columbite calcium metaniobate
functional: HSE06
BTE-calculated a-axis lattice thermal conductivity κ_L at T = 600 K at the HSE06 level: 1.88 W/(m·K)
lattice thermal conductivity along the b axis at 600 K from the Boltzmann transport equation with HSE06: 1.77 W/(m·K)
c-axis lattice thermal conductivity at 600 K from the Boltzmann transport equation with HSE06: 3.22 W/(m·K)
HSE06 BTE mean free path Λ_50 at 50% thermal conductivity accumulation at 600 K: 7.5 nm
HSE06-BTE average κ_lat at 600 K with no isotope scattering: 2.31 W/(m·K)
fractional four-phonon scattering rate Γ_4/Γ_tot of heat-carrying phonons at 600 K from the HSE06 Boltzmann transport equation (BTE): 12.7 %